Calculated properties

We ran RPBE on Al diffusion along the symmetric tilt grain boundary of hcp Ru with boundary plane (10-12) and tilt axis [1-210] (remark: the same calculation in r2SCAN missed its lab check) and found that its solute segregation energy from the preferred site in bulk ruthenium (negative for binding) is -0.54 eV.
We ran DFT-r2SCAN on Ti diffusion along the coincidence interface of Ru(0001) with Al-terminated α-Al2O3(0001) (domain-matched at 3:1 surface unit cells, 30° twist, Al2O3 carrying strains of -1.6% and -1.6%) (remark: this method missed its lab check; an idealized interface; the cell's two interfaces act on each other across the thin layer) and found that its solute segregation energy from the preferred site in bulk ruthenium (negative for binding) is -1.36 eV.